HLE16 run on SrZn2O3 (space group Immm) finished: average electron effective mass = 0.36 m_0